Calculated properties

According to ωB97M-V//ωB97X-D3(BJ), the gas-phase ion-pair formation e⁻ + BH(OH) → BH⁺ + OH⁻ + e⁻ (remark: not checked against measurements) has a thermochemical reaction threshold ΔE(0 K) of 13.56 eV.